corundum vanadium trioxide (R-3c, No. 167), point defect Co_V, substitution level 1/16
functional: HSE06 hybrid DFT
total spin moment ms of the cell: 32 Bohr magnetons
highest spin magnetic moment among all atomic sites: 2.633 Bohr magnetons

CaV2O6 (C2/m), Re substituting for V, 16.7% Re
functional: r2SCAN meta-GGA
remark: doubtful
total spin moment ms of the cell: 2 Bohr magnetons

beryllia (P4_2/mnm, No. 136), point defect Sb_Be, substitution level 1/32
functional: r2SCAN meta-GGA
total spin moment ms of the cell: 1 Bohr magnetons
highest spin magnetic moment among all atomic sites: 0.155 Bohr magnetons

CuSO4 (P-42c), neutral O interstitial, 24-atom cell
functional: HSE12
total spin moment ms of the cell: 4 Bohr magnetons
highest spin magnetic moment among all atomic sites: 0.809 Bohr magnetons

NaTi2Cl6 (P-31m, No. 162), point defect V_Ti^0, cell size N_atoms = 27
functional: r2SCAN meta-GGA
total spin moment ms of the cell: 5 Bohr magnetons
highest spin magnetic moment among all atomic sites: 1.076 Bohr magnetons

ScAgV2O7 (C2, No. 5), point defect Vac_O^0 (site 3 of 4), cell size N_atoms = 33
functional: DFT (PBEsol)
total spin moment ms of the cell: 2 Bohr magnetons
highest spin magnetic moment among all atomic sites: 0.584 Bohr magnetons

Cs2TeOF4 (Cmcm, No. 63), point defect Bi_Te, substitution level 1/4
functional: HLE17
total spin moment ms of the cell: 1.02 Bohr magnetons
highest spin magnetic moment among all atomic sites: 0.800 Bohr magnetons

Cd3Zn2S2Se3 (Cm), As substituting for Se (next to 1 Cd and 3 Zn), 1 in 9
functional: DFT (PBEsol)
remark: doubtful: the moment doesn't fit the electron count, so bands are partly filled on this k-mesh
total spin moment ms of the cell: 0.545 Bohr magnetons
highest spin magnetic moment among all atomic sites: 0.090 Bohr magnetons

Fe3Ge (Pm-3m, No. 221), point defect Be_Fe, substitution level 1/24
functional: r2SCAN meta-GGA
remark: doubtful
total spin moment ms of the cell: 61.13 Bohr magnetons

AgGeTaO5 (C2/c), Pt substituting for Ag, 1 in 4
functional: r2SCAN+rVV10
total spin moment ms of the cell: 1 Bohr magnetons
highest spin magnetic moment among all atomic sites: 0.680 Bohr magnetons

wurtzite-stannite MgCu2SiS4, point defect Fe_Mg, substitution level 1/4
functional: DFT-LDA
total spin moment ms of the cell: 4 Bohr magnetons
highest spin magnetic moment among all atomic sites: 2.986 Bohr magnetons

reidite (zirconium orthosilicate) (I4_1/a, No. 88), point defect Cu_Si, substitution level 1/4
functional: BLYP
total spin moment ms of the cell: 1 Bohr magnetons
highest spin magnetic moment among all atomic sites: 0.289 Bohr magnetons

stishovite (silicon dioxide), point defect Li_Si, substitution level 1/8
functional: r2SCAN meta-GGA
remark: doubtful: the moment doesn't fit the electron count, so bands are partly filled on this k-mesh
total spin moment ms of the cell: 2.86 Bohr magnetons
highest spin magnetic moment among all atomic sites: 0.311 Bohr magnetons

orthorhombic antimony(III) selenide, point defect Ti_Sb (3-fold site), substitution level 1/16
functional: r2SCAN+D3(BJ)
total spin moment ms of the cell: 1 Bohr magnetons
highest spin magnetic moment among all atomic sites: 0.866 Bohr magnetons

KLa2TaO6 (R3), neutral Ta-on-La antisite (site 2 of 2), 30-atom cell
functional: r2SCAN meta-GGA
remark: doubtful: the moment doesn't fit the electron count, so bands are partly filled on this k-mesh
total spin moment ms of the cell: 1 Bohr magnetons
highest spin magnetic moment among all atomic sites: 0.380 Bohr magnetons

ilmenite-type calcium tin oxide, point defect Pt_Ca, substitution level 1/6
functional: MGGAC
total spin moment ms of the cell: 2.013 Bohr magnetons
highest spin magnetic moment among all atomic sites: 1.474 Bohr magnetons

InGa5P3As3 (P3m1, No. 156), point defect Zn_In, substitution level 1/4
functional: r2SCAN meta-GGA
remark: doubtful
total spin moment ms of the cell: 0.556 Bohr magnetons
highest spin magnetic moment among all atomic sites: 0.062 Bohr magnetons

CaAs2 (Pnma), Ge substituting for As (7-fold site), 1 in 16
functional: r2SCAN meta-GGA
remark: doubtful
total spin moment ms of the cell: 0.481 Bohr magnetons
highest spin magnetic moment among all atomic sites: 0.074 Bohr magnetons

N2H3I3 (P2_1/m, No. 11), point defect V_I^0 (site 2 of 3), cell size N_atoms = 32
functional: r2SCAN+D3(BJ)
total spin moment ms of the cell: 1 Bohr magnetons
highest spin magnetic moment among all atomic sites: 0.622 Bohr magnetons

TiN3Cl3 (P-1, No. 2), point defect Te_Cl (site 2 of 3), substitution level 1/12
functional: rVV10
total spin moment ms of the cell: 1 Bohr magnetons
highest spin magnetic moment among all atomic sites: 0.475 Bohr magnetons

Cd2Zn3S2Se3 (Imm2, No. 44), point defect In_Zn (next to 2 S and 2 Se), substitution level 1/9
functional: BLYP
remark: doubtful: the moment doesn't fit the electron count, so bands are partly filled on this k-mesh
total spin moment ms of the cell: 0.833 Bohr magnetons
highest spin magnetic moment among all atomic sites: 0.252 Bohr magnetons

Cs2LaBiSe4 (P2/m), Zn substituting for Bi, 1 in 4
functional: DFT (PBEsol)
remark: doubtful
total spin moment ms of the cell: 0.096 Bohr magnetons
highest spin magnetic moment among all atomic sites: 0.022 Bohr magnetons

CsTiTe2 (C2/c, No. 15), point defect Te_Ti^0, cell size N_atoms = 32
functional: r2SCAN+D3(BJ)
total spin moment ms of the cell: 4 Bohr magnetons
highest spin magnetic moment among all atomic sites: 0.960 Bohr magnetons

Ti3SiO8 (P2/m, No. 10), point defect V_O^0 (site 2 of 4), cell size N_atoms = 48
functional: r2SCAN+D3(BJ)
total spin moment ms of the cell: 2 Bohr magnetons
highest spin magnetic moment among all atomic sites: 0.297 Bohr magnetons